DFT results

V5Si3 (P63/mcm) by r2SCAN with spin–orbit coupling -> magnetic anisotropy constant 0.023 MJ/m³, magnetic anisotropy energy 0.0050 meV per magnetic atom
CrCo4Al5 (#123) by r2SCAN with spin–orbit coupling -> magnetic anisotropy constant 0.0061 MJ/m³, magnetic anisotropy energy 0.0009 meV per magnetic atom
Mg2RhPd9 (#123) by r2SCAN with spin–orbit coupling -> magnetic anisotropy constant 0.047 MJ/m³, magnetic anisotropy energy 0.053 meV per magnetic atom
ordered Mn3Ge0.5Si0.5 (#123) by r2SCAN with spin–orbit coupling -> magnetic anisotropy constant 1.66 MJ/m³, magnetic anisotropy energy 0.17 meV per magnetic atom, magnetic anisotropy field 16 T, magnetic hardness parameter 5.52, bound on the energy product 14 kJ/m³
La2VZnN (P4/mmm) by r2SCAN with spin–orbit coupling -> magnetic anisotropy constant 0.33 MJ/m³, magnetic anisotropy energy 0.22 meV per magnetic atom
Sc5TiAu6 (#71) by r2SCAN with spin–orbit coupling -> magnetic anisotropy constant 0.13 MJ/m³, magnetic anisotropy energy 0.19 meV per magnetic atom
CrNi15Al4 (#123) by r2SCAN with spin–orbit coupling -> magnetic anisotropy constant -0.077 MJ/m³, magnetic anisotropy energy -0.11 meV per magnetic atom
CrRh5P (#123) by r2SCAN with spin–orbit coupling -> magnetic anisotropy constant 0.10 MJ/m³, magnetic anisotropy energy 0.061 meV per magnetic atom
LaMn2Al9 (#191) by r2SCAN with spin–orbit coupling -> magnetic anisotropy constant -0.015 MJ/m³, magnetic anisotropy energy -0.010 meV per magnetic atom
TiFeCo2 (#123) by r2SCAN with spin–orbit coupling -> magnetic anisotropy constant -0.023 MJ/m³, magnetic anisotropy energy -0.0024 meV per magnetic atom
Ba2CuZnO2Se2 (P3m1) by r2SCAN with spin–orbit coupling -> magnetic anisotropy constant -0.011 MJ/m³, magnetic anisotropy energy -0.012 meV per magnetic atom
Ti2Co2Ag (#127) by r2SCAN with spin–orbit coupling -> magnetic anisotropy constant 0.27 MJ/m³, magnetic anisotropy energy 0.058 meV per magnetic atom
Co6NiRh (#38) by r2SCAN with spin–orbit coupling -> magnetic anisotropy constant 0.091 MJ/m³, magnetic anisotropy energy 0.0073 meV per magnetic atom
Zr2CoP (#38) by r2SCAN with spin–orbit coupling -> magnetic anisotropy constant 0.44 MJ/m³, magnetic anisotropy energy 0.19 meV per magnetic atom
CrPt2Cu (#47) by r2SCAN with spin–orbit coupling -> magnetic anisotropy constant 2.62 MJ/m³, magnetic anisotropy energy 0.91 meV per magnetic atom
RhPtCu2 (#166) by r2SCAN with spin–orbit coupling -> magnetic anisotropy constant -1.30 MJ/m³, magnetic anisotropy energy -0.43 meV per magnetic atom
Y2MnPt3Si4 (P-4m2) by r2SCAN with spin–orbit coupling -> magnetic anisotropy constant 0.76 MJ/m³, magnetic anisotropy energy 0.81 meV per magnetic atom
V6CoGe (#200) by r2SCAN with spin–orbit coupling -> magnetic anisotropy constant 0.27 MJ/m³, magnetic anisotropy energy 0.17 meV per magnetic atom
V2Fe2Au (#127) by r2SCAN with spin–orbit coupling -> magnetic anisotropy constant -2.03 MJ/m³, magnetic anisotropy energy -0.22 meV per magnetic atom
Y4Co3C5 (C2/m) by r2SCAN with spin–orbit coupling -> magnetic anisotropy constant 0.13 MJ/m³, magnetic anisotropy energy 0.15 meV per magnetic atom
Sc2ZrNi9 (P63/mmc) by r2SCAN with spin–orbit coupling -> magnetic anisotropy constant 0.0042 MJ/m³
Nb2FePd (P4/mmm) by r2SCAN with spin–orbit coupling -> magnetic anisotropy constant -0.11 MJ/m³, magnetic anisotropy energy -0.041 meV per magnetic atom
MgFeRuP2 (#119) by r2SCAN with spin–orbit coupling -> magnetic anisotropy constant -0.47 MJ/m³, magnetic anisotropy energy -0.21 meV per magnetic atom
HfFe6P4 (#187) by r2SCAN with spin–orbit coupling -> magnetic anisotropy constant 0.084 MJ/m³, magnetic anisotropy energy 0.011 meV per magnetic atom
Fe2Rh6Pt (#12) by r2SCAN with spin–orbit coupling -> magnetic anisotropy constant 0.55 MJ/m³, magnetic anisotropy energy 0.21 meV per magnetic atom
TiMnB (P-62m) by r2SCAN with spin–orbit coupling -> magnetic anisotropy constant -0.059 MJ/m³, magnetic anisotropy energy -0.012 meV per magnetic atom
RbGd2F7 (#65) by r2SCAN with spin–orbit coupling -> magnetic anisotropy constant 0.16 MJ/m³, magnetic anisotropy energy 0.090 meV per magnetic atom
ZrNb3Fe8 (#160) by r2SCAN with spin–orbit coupling -> magnetic anisotropy constant 0.17 MJ/m³, magnetic anisotropy energy 0.022 meV per magnetic atom, magnetic anisotropy field 0.36 T, magnetic hardness parameter 0.39, bound on the energy product 229 kJ/m³
Sc2VAuN (P4/mmm) by r2SCAN with spin–orbit coupling -> magnetic anisotropy constant 0.16 MJ/m³, magnetic anisotropy energy 0.079 meV per magnetic atom
Sr2EuAsCl3 (#123) by r2SCAN with spin–orbit coupling -> magnetic anisotropy constant -0.73 MJ/m³, magnetic anisotropy energy -0.99 meV per magnetic atom
Fe2Pd5Cu (#139) by r2SCAN with spin–orbit coupling -> magnetic anisotropy constant -0.55 MJ/m³, magnetic anisotropy energy -0.19 meV per magnetic atom
Ni4RhPt5 (#123) by r2SCAN with spin–orbit coupling -> magnetic anisotropy constant 3.28 MJ/m³, magnetic anisotropy energy 0.55 meV per magnetic atom, magnetic anisotropy field 14 T, magnetic hardness parameter 3.52, bound on the energy product 66 kJ/m³